DFT results

| Formula | Space group | Case | Theory | γ_surf [J m-2] |
|---|---|---|---|---|
| Cs2AgNbTe4(012) | Fddd, orthorhombic | - | r²SCAN+rVV10 | 0.23 |
| TiTaSbO6 | P-1 | (-112) surface | DFT (r2SCAN) | 0.78 |